DFT results

SevenNet-l3i5 (machine-learned potential) run on Y₅P [R3̄m] finished: C44 = 18.92 GPa, νH = 0.319, aggregate compressional wave velocity VP = 3.907 km s⁻¹, isotropic aggregate VS = 2.015 km s⁻¹, θD from the mean sound velocity = 216.2 K
MS-PBEl run on C₂₄H₁₆F₄I₂N₂ [P1̄], +2.4% strain applied along the [010] axis (remark: doubtful) finished: orientationally averaged effective hole mass (harmonic average) = 3.091 m₀
DFT-HSE06 run on As2O3 [P63mc] finished: computed Eg (direct) = 3.196 eV; vs experiment: As2O3 (monoclinic, P21/c): band gap 4.0 eV
DFT-PBEsol run on Ag₄Bi [C2/m] finished: mean atomic volume = 19.1 Å^3/atom